## ZrNiGe half-Heusler
DFT-PBEsol results
volume: 16 Å³ per atom

## CdPbS2 [P4/mmm]
r2SCAN+rVV10 results
volume: 23 Å³ per atom

## Sn5Te6 [C2/m]
r2SCAN+D3(BJ)-ATM results
volume: 32 Å³ per atom

## BaIn6Ga2 [P4/mmm]
DFT-PBEsol results
volume: 26 Å³ per atom